Calculated properties

## triclinic bismuth tantalate
r²SCAN results
lattice thermal conductivity along a at 300 K by the Boltzmann equation in r2SCAN: 2.03 W/(m K)
lattice thermal conductivity along b at 300 K by the Boltzmann equation in r2SCAN: 1.85 W/(m K)
lattice thermal conductivity along c at 300 K by the Boltzmann equation in r2SCAN: 2.38 W/(m K)
free path beyond which half of the heat is carried at 300 K by the Boltzmann equation in r2SCAN: 7.7 nm
mean lattice thermal conductivity with one isotope of each element at 300 K by the Boltzmann equation in r2SCAN: 2.07 W/(m K)
share of the heat-carrying phonons' scattering that is by four-phonon collisions at 300 K by the Boltzmann equation in r2SCAN: 12.3 %

## orthorhombic Sr$_{3}$GaP$_{3}$ (Cmce)
r2SCAN+rVV10 results
lattice thermal conductivity along a at 300 K by the Boltzmann equation in r2SCAN: 2.29 W/(m K)
lattice thermal conductivity along b at 300 K by the Boltzmann equation in r2SCAN: 2.59 W/(m K)
lattice thermal conductivity along c at 300 K by the Boltzmann equation in r2SCAN: 2.81 W/(m K)
free path beyond which half of the heat is carried at 300 K by the Boltzmann equation in r2SCAN: 56.0 nm
mean lattice thermal conductivity with one isotope of each element at 300 K by the Boltzmann equation in r2SCAN: 2.57 W/(m K)
share of the heat-carrying phonons' scattering that is by four-phonon collisions at 300 K by the Boltzmann equation in r2SCAN: 5.6 %